Computed values

ωB97M-V without VV10//ωB97X-D3(BJ) run on gaseous WCp(CO)2(NO), name: dicarbonyl(cyclopentadienyl)(nitrosyl)tungsten (remark: not checked against measurements) finished: mean electronic polarisability at zero frequency = 20.7 Å³
rev-vdW-DF2//r2SCAN+rVV10 run on TiN (100) surface, bare before adsorption, with 2.8 × 10¹⁴ Br atoms/cm² adsorbed, reaction Br(g) → Br(surface), surface unit cell of 0.71 nm² (remark: not checked against measurements) finished: mean energy change of the reaction on going from zero to this coverage = -3.32 eV
ωB97M-V//r2SCAN+rVV10 run on Si(100)-(2×1) surface with every surface dimer terminated by one H per atom, etch step (*Si)2SiF2 + HF(g) + HF(g) → (*Si)SiF3 + *SiH + HF(g) (HF breaking the Si-Si back bond, with a second HF as the proton's relay; once the site has reacted with 1 HF), surface unit cell of 1.18 nm² (remark: not checked against measurements) finished: ΔE_co-ads of the two molecules prior to reaction (negative means binding) = -0.65 eV
r2SCAN+rVV10 run on amorphous SiO2 with 4.1 OH per nm², reaction O-H* + Ru(tmm)(CO)3 → O-Ru(CO)3(tmm·H)* (Ru(tmm)(CO)3 = tricarbonyl(trimethylenemethane)ruthenium) at a full inhibitor layer of pivalic acid (bound by tBuCOOH + OH* → C5H9O2* + H2O; 2.8 per nm²), 1.45 nm² cell (remark: not checked against measurements; one patch of a glass that a learned potential made; the slab has a lower form) finished: E_TS relative to the separated reactants = 1.74 eV, E_TS − E_IS, with the adsorbed state as initial state (IS) = 2.38 eV, inhibitor-induced shift in transition-state energy (inhibited minus uninhibited surface, each at its best site) = 1.58 eV, energy change of reaction from isolated reactants to adsorbed products = 0.38 eV
LAK on r2SCAN geometries run on a-InGaO (In:Ga = 1:5), O atom (bonded to 3 Ga at 1.85 to 1.96 Å) (the lower in coupling of 2 such), defect-free quenched configuration #1 (remark: such values missed their lab check; a learned potential made the glass) finished: ¹⁷O quadrupolar coupling constant C_Q = 4.44 MHz
rev-vdW-DF2 run on Na_B defect in a freestanding h-BN monolayer (remark: a lower bound, as the guest's own compounds aren't counted; not checked against measurements) finished: E_f (q = 0, B-rich, μ_Na = μ(bcc Na)) = 6.95 eV, E_f (q = 0, N-rich, μ_Na = μ(bcc Na)) = 4.40 eV
rev-vdW-DF2 run on HCOOH* fragmentation step giving HCO* + OH* on an Ru(10-15) slab (remark: this method missed its lab check) finished: transition-state energy relative to the adsorbed reactant = 0.44 eV, TS energy vs. gas-phase reactant = -0.87 eV
DFT-HSE06 run on beta-silicon nitride, Bi_Si defect, M_tot = 1 μ_B at q = -2, M_tot = 0 μ_B at q = -3 (remark: it has rearranged away from the named sites; such energies were too low in their lab check) finished: vertical optical transition energy for electron ionization at q = -3 = 2.06 eV, photon energy of vertical emission on hole capture at charge -3, if radiative = 3.71 eV
r2SCAN ΔSCF on r2SCAN+rVV10 geometries run on bare, unpassivated (001) surface of the C54 polymorph of TiSi₂, S atom (bonded to H and C, and to Ti of the surface) of intact adsorbed BuSH, 0.64 nm⁻² coverage (remark: its lab check passed, but had no case like this; the thin slab distorts; the surface is metastable, as it has a lower form) finished: S 2p3/2 core-electron binding energy (CEBE) from E_F on a scale anchored to one measured line = 163.97 eV
optB88-vdW//rev-vdW-DF2 run on an adlayer of atomic N on Al-terminated Al3Ta(110), 1.4 nm² cell (remark: not checked against measurements; the surface itself rearranges; at best metastable in rev-vdW-DF2; may be far too high, as forms that rebuild the surface were set aside) finished: average formation energy per adsorbate with respect to N₂ gas, 11.5 adsorbates/nm² = -1.10 eV, average formation energy per adsorbate with respect to N₂ gas, 12.2 adsorbates/nm² = -1.00 eV
PBEsol (partly with r2SCAN force constants) + T-matrix and Boltzmann transport run on MgO (magnesium oxide), vacancy on O's site, charge state +2, free-carrier scattering neglected (remark: the same calculation in r2SCAN missed its lab check on dopants that give free carriers; the defect's scattering is probably a little low; a lower structure may have been missed; this charge state may not be the stable one) finished: number density of defects degrading the 300 K lattice thermal conductivity by 10% = 3.4e+19 cm^-3, number density of defects degrading the 300 K lattice thermal conductivity by 50% = 5e+20 cm^-3
HSE06+rVV10 on r2SCAN+rVV10 geometries run on single In atom on free-standing ML h-BN with an B-rich 5-7 tilt grain boundary (B-B bonds, misorientation 21.8°) (remark: the same calculation in r2SCAN+rVV10 missed its lab check) finished: depth of the deepest binding site below the free-atom energy (positive if bound) = 0.73 eV, saddle-point energy for passing through, measured from the free-atom limit = 6.29 eV, energy at the global minimum site vs. adatom on the pristine sheet = -0.43 eV, ΔE_TS for passing through the sheet (ref. adatom on pristine sheet) = 6.59 eV
rev-vdW-DF2 on r2SCAN+rVV10 geometries run on vitreous TiO₂, reaction Ti-O + NH3 → Ti-NH2 + H-O of one molecule with one Ti-O bond, one site picked for a low-lying product, d(Ti–O) = 1.79 Å, ∠Ti–O–Ti = 138°, attacked Ti bound to 5 O, leaving O to 2 Ti (remark: the same calculation in r2SCAN+rVV10 missed its lab check on reaction energies; a learned potential made the glass; other bonds change too; the search is unsure in glasses with a metal; the attacked bond doesn't fully break) finished: energy of reaction from the separated gas molecule and glass, negative when energetically favored = -0.15 eV
rev-vdW-DF2 run on reaction Ir(EtCp)(cod)(g) + 15 NH3(g) → Ir(s) + 15 HCN(g) + 51/2 H2(g), cod: 1,5-cyclooctadiene (remark: this method missed its lab check, putting depositions too far uphill) finished: ΔE_elec of reaction = 32.77 eV, reaction free energy ΔG(T = 200 °C, p_i = 1 bar for each gas) = 10.90 eV, reaction free energy ΔG(T = 300 °C, p_i = 1 bar for each gas) = 7.57 eV, reaction free energy ΔG(T = 400 °C, p_i = 1 bar for each gas) = 4.18 eV
r2SCAN+rVV10 on rev-vdW-DF2 geometries run on bare Cu₂O(111) surface, ordered monolayer of the phosphonic acid C6H7O3P (R-PO(OH)2 → RPO3H* + H*, R = phenyl, H* on a surface anion), surface density 3.23 molecules per nm², 1 in each cell (remark: not checked against measurements; a non-stoichiometric surface may be more stable; includes a rearrangement of the surface) finished: per-molecule reaction energy ΔE_r (from the uncoated surface and gaseous reactant, ΔE_r < 0 favorable) = -2.65 eV
RPBE run on α-Ti (P63/mmc), interstitial F, in the lowest form on its migration path (remark: the same calculation in PBEsol missed its lab check) finished: algebraically smallest eigenvalue of P_ij, the elastic dipole tensor (positive if the crystal expands) = 4.2 eV, P_2, elastic dipole tensor eigenvalue with P_1 ≤ P_2 ≤ P_3 (positive for expansion) = 4.2 eV, elastic dipole tensor, max. principal value (> 0 for expansion) = 6.3 eV